crystal	space group	case	method	remark	result
bare TiN(100)	-	reaction [C5H4N]* + Hf(NMe2)4 → NMe2* + [C5H4N]Hf(NMe2)3* (Hf(NMe2)4 = tetrakis(dimethylamido)hafnium) at a full inhibitor layer of pyridine (bound by pyridine → C5H4N* + ½ H2; 4.5 per nm²), 1.78 nm² cell, gas at 10 Pa	transition-state theory on rev-vdW-DF2//r2SCAN+rVV10	not checked against measurements; from a constrained structure, not a true saddle; the final products' energy is unknown; with estimated vibrations	common logarithm of the net per-site reaction rate in s⁻¹ at 150 °C, competition from other reactions ignored -72.0; common logarithm of the net per-site reaction rate in s⁻¹ at 250 °C, competition from other reactions ignored -59.6; common logarithm of the net per-site reaction rate in s⁻¹ at 350 °C, competition from other reactions ignored -51.2
beta-Si3N4 (0001) (clean surface)	-	Cl atom (bonded to Si of the surface) of reacted SiCl4 (split into Cl3Si (on N and Si) and Cl (on Si)), coverage 0.67 × 10¹⁴ cm⁻²	r2SCAN ΔSCF on r2SCAN+rVV10 geometries	its lab check passed, but had no case like this; the surface is metastable, as it has a lower form; other products may be lower	Cl 2p3/2 BE (vs. E_vac of the adsorbate-free surface, one-point calibration to experiment) 204.96 eV
dissociation of adsorbed Hf(NH2)I2 into adsorbed Hf(NH)I2 and H on the Hf/N-terminated HfN(100) surface	-	-	rev-vdW-DF2	this method missed its lab check; the program warned about an electronic state; the barrier may be too low, as DFT didn't follow the whole path	transition-state energy relative to the adsorbed reactant 0.63 eV
α-cristobalite SiO2(101) with 4.9 Q3 silanols (single Si-OH) per nm²	-	reaction O-Hf(NEt2)3* + H2O → O-Hf(NEt2)2(OH)* + HNEt2 (co-reactant's ligand exchange; following O-H* + Hf(NEt2)4 → O-Hf(NEt2)3* + HNEt2; the grafted Hf is bonded to one O and one OH of the surface), 1.63 nm² supercell	ωB97M-V//r2SCAN+rVV10	r2SCAN+rVV10 missed its lab check on barriers; a barrierless path may exist; a lower path may exist	activation energy from the adsorbed state 0.59 eV; transition state energy with respect to the isolated reactants -0.15 eV; barrier for the back reaction of the adsorbed products 0.70 eV; energetic span δE, max(Ej − Ei) with state j after state i, desorption included 0.80 eV
pseudomorphic Nb on bare cubic TaN(100)	-	-	r2SCAN+rVV10	-	pseudomorphic strain of the layer relative to its own body-centred cubic (100) plane (positive when stretched) -5.8 %
reaction cyclo[CH2CH2CH2CH2CH2]* → cyclo[CH2CH2CH2CH2CH]* + H* on Si-terminated ZrSi2(021) (axes c < a < b)	-	-	harmonic transition-state theory on RPBE//rev-vdW-DF2	the barrier may be too low, as DFT didn't follow the whole path	log10(k_rev/s⁻¹) at 300 °C, per site at unit coverages -3.4; log10 γ at 300 °C, γ = reaction probability per gas-surface collision -18.4
rhombohedral BaTiO3	R3m	B on Ti's site, with the pure elements as reservoirs	rev-vdW-DF2 with HSE06 band edges	not checked against measurements	formation energy with the Fermi level at midgap 4.41 eV; favoured charge state with the Fermi energy at the middle of the band gap -1 e
gas-phase dissociative ionization e⁻ + OiPr → Me2CO⁺ + H + 2 e⁻	-	parent molecule: isopropoxyl radical	PBE0-D3(BJ)//ωB97X-D3(BJ)	not checked against measurements	0 K thermochemical limit for the reaction 9.95 eV
gaseous NiCpH	-	name: (cyclopentadienyl)hydridonickel	ωB97M-V//ωB97X-D3(BJ)	spin-contaminated	carbon 2p content of the orbital vacated by vertical electron removal 63 %; nickel 3d content of the orbital vacated by vertical electron removal 16 %; nickel 4s content of the orbital vacated by vertical electron removal 11 %; hydrogen 1s content of the orbital vacated by vertical electron removal 8 %; r_rms (ionized orbital, vertical ionization) 1.9 Å
TaBe2	Fd-3m	r2SCAN structure	PBEsol + Boltzmann transport with a constant relaxation time	the same calculation in r2SCAN missed its lab check on Hall coefficients for a constant mean free path; the mean Hall coefficient's sign depends on the scattering that is assumed	ordinary low-field Hall coefficient RH at 295 K (negative for electrons) -1.46 ×10⁻¹⁰ m³/C
scandium-doped wurtzite GaN (8.33% of cation sites)	-	(0001) film, εxx = εyy = -3%, single SQS cell (Ga44Sc4N48), single ferroelectric domain	DFT (LDA)	the same calculation in r2SCAN+rVV10 missed its lab check	effective d33 of a film clamped by its substrate, along the film normal 1.24 pm/V
an SnS-type monolayer of GeS	-	at +2% strain along the armchair axis with the other axis held, in a form with no polar shift, on the polar form's lattice	DFT-r2SCAN	not checked against measurements	energy relative to the polar phase 1126.99 meV per 4-atom cell